Computed values

PBEsol + Landauer transport run on Co at the Σ5 (210)[001] symmetric tilt grain boundary of Cu (fcc), dopant on Cu site, 3.5 dopant atoms/nm² (remark: the same calculation in r2SCAN missed its lab check on pure metals' clean boundaries; the solute hardly binds there; the solute's site lies off the boundary plane; the functionals differ widely on the added resistance; what a magnetic solute adds depends strongly on the functional) finished: additional specific resistance due to the solute = 0.238 fΩ m², resistance–area product (RA) = 0.378 fΩ m², mean electron reflection probability = 30.5 %, areal Landauer conductance = 0.8066 ×10¹⁵ S/m²
PBEsol + Landauer transport run on P at the Σ11 (113) symmetric tilt boundary about [1-10] in fcc Rh, interstitial impurity, 8.35 impurity atoms per nm² (remark: the same calculation in r2SCAN missed its lab check on pure metals' clean boundaries; the solute changed the boundary's structure; may not be converged) finished: additional specific resistance due to the solute = 0.309 fΩ m², resistance–area product (RA) = 0.511 fΩ m², mean electron reflection probability = 54.4 %, areal Landauer conductance = 1.066 ×10¹⁵ S/m²
LAK + Landauer transport run on Cu in fcc Ir (at the Σ3 (112)[1-10] STGB), dopant on Ir site, 1.38 dopant atoms/nm² (remark: the same calculation in r2SCAN missed its lab check on pure metals' clean boundaries; may not be converged) finished: additional specific resistance due to the solute = 0.093 fΩ m², resistance–area product (RA) = 0.696 fΩ m², mean electron reflection probability = 57.7 %, areal Landauer conductance = 0.8289 ×10¹⁵ S/m²
LAK + Landauer transport run on bcc Mo Σ3 (111)[1-10] symmetric tilt GB with P at the boundary, interstitial impurity, 5.82 impurity atoms per nm² (remark: the same calculation in r2SCAN missed its lab check on pure metals' clean boundaries; the solute changed the boundary's structure; may not be converged) finished: additional specific resistance due to the solute = 0.471 fΩ m², resistance–area product (RA) = 1.28 fΩ m², mean electron reflection probability = 59.8 %, areal Landauer conductance = 0.4675 ×10¹⁵ S/m²
r2SCAN + Landauer transport run on hcp Ru (10-11)[1-210] symmetrical tilt grain boundary containing B, interstitial impurity, 7.6 impurity atoms per nm² (remark: this method missed its lab check on pure metals' clean boundaries; the solute changed the boundary's structure; may not be converged) finished: additional specific resistance due to the solute = 0.254 fΩ m², resistance–area product (RA) = 0.539 fΩ m², mean electron reflection probability = 46.6 %, areal Landauer conductance = 0.8658 ×10¹⁵ S/m²
r2SCAN + Landauer transport run on manganese replacing molybdenum at a (112)[1-10] symmetrical tilt boundary in C11b MoSi2, with 2.44 solute atoms per square nanometre (remark: this method missed its lab check on pure metals' clean boundaries; what a magnetic solute adds depends strongly on the functional; the functionals differ on the solute's moment; may not be converged; sensitive to the cell, as the crystal has few channels) finished: additional specific resistance due to the solute = 8.5 fΩ m², resistance–area product (RA) = 23.3 fΩ m², mean electron reflection probability = 75.2 %, areal Landauer conductance = 0.03225 ×10¹⁵ S/m²
r2SCAN + Landauer transport run on interstitial N at the Σ5 (310)[001] symmetric tilt grain boundary in CsCl-type RuAl, 3.55 solute atoms per nm² (remark: this method missed its lab check on pure metals' clean boundaries; may not be converged) finished: additional specific resistance due to the solute = 0.71 fΩ m², resistance–area product (RA) = 3.10 fΩ m², mean electron reflection probability = 80.2 %, areal Landauer conductance = 0.2589 ×10¹⁵ S/m²
r2SCAN + Landauer transport run on interstitially F-doped Σ5 (210)[001] symmetric tilt GB in CsCl-type NiAl, with 2.73 solute atoms per square nanometre (remark: this method missed its lab check on pure metals' clean boundaries; the solute changed the boundary's structure; may not be converged) finished: additional specific resistance due to the solute = 0.39 fΩ m², resistance–area product (RA) = 1.21 fΩ m², mean electron reflection probability = 55.1 %, areal Landauer conductance = 0.4566 ×10¹⁵ S/m²
PBEsol + Landauer transport run on F occupying an interstitial site at the (101) twin boundary of C54-structured TiSi2, solute coverage 2.49 nm⁻², axes a < b < c (remark: the same calculation in r2SCAN missed its lab check on pure metals' clean boundaries; may not be converged) finished: additional specific resistance due to the solute = 0.551 fΩ m², resistance–area product (RA) = 1.52 fΩ m², mean electron reflection probability = 49.5 %, areal Landauer conductance = 0.3251 ×10¹⁵ S/m²